Calculated properties

According to LDA, the (100) surface of tetragonal ScRh₂Si₂ (I4/mmm) (3.9-Å-thick slab) has an electron work function of 4.67 eV.
At the HSE06 level, trigonal ordered CdSe₀.₆₂₅Te₀.₃₇₅ (P3m1) shows a calculated maximum gap around the Fermi energy of 0.938 eV and a calculated energy gap between occupied and unoccupied states of 0.938 eV.
According to rVV10, a neutral Sn vacancy (site 1 of 5) in Sn7ZnO8 (Amm2) (32-atom cell) has a calculated maximum gap around the Fermi energy of 1.053 eV and a calculated energy gap between occupied and unoccupied states of 0.100 eV.
According to r²SCAN+SOC, Sn substituting for Ge (Sn_Ge) in monoclinic BaInGa₂Ge (C2) (substituted fraction x = 1/5) has a density of states within about 0.4 eV of the Fermi energy of 0.314 states/eV per atom.
According to HSE06, the neutral H interstitial (Hᵢ) in orthorhombic Fe₃Co₇Pd₂ (Pmmm) (simulation box of 36 atoms) has a highest spin magnetic moment among all atomic sites of 3.324 μ_B.
According to r²SCAN+SOC, a neutral Hf monovacancy (V_Hf) in trigonal ordered Hf₀.₅Zr₀.₅As₀.₅P₀.₅ (P-3m1) (simulation box of 32 atoms) has a density of states within about 0.4 eV of the Fermi energy of 0.345 states/eV per atom.
At the PBE0 level, tetragonal Ga₂S₂Te (I4₁md) shows a calculated maximum gap around the Fermi energy of 3.754 eV and a calculated energy gap between occupied and unoccupied states of 3.754 eV.
According to r²SCAN+SOC, the (10-10) surface of hexagonal LuCuAl (P-62m) (12.1-Å-thick slab) has an electron work function of 3.44 eV.
According to r2SCAN, the (11-20) surface of Ir2CoPt (R3m) (6.7 Å film) (remark: doubtful) has an electron work function of 4.73 eV.
According to PBEsol, a neutral F monovacancy (V_F) in cubic FeNbF₆ (Fm-3m) (32-atom cell, chemical potentials of the pure elements) has an E_f of 5.47 eV.
At the PBEsol level, a (010) film of Mn₂Ir (t ≈ 7 Å, outermost Ir atoms replaced with Ru) (remark: doubtful) shows a density of states within about 0.2 eV of the Fermi energy of 1.145 states/eV per atom, a spin polarisation of the electronic states near the Fermi level of 2.21 % and a highest spin magnetic moment among all atomic sites of 3.316 μ_B.
At the PET-OMat-S (machine-learned potential) level, the (001) surface of monoclinic BaPdIn (C2/m) (17.1-Å-thick slab) shows an E_surf of 0.30 J/m².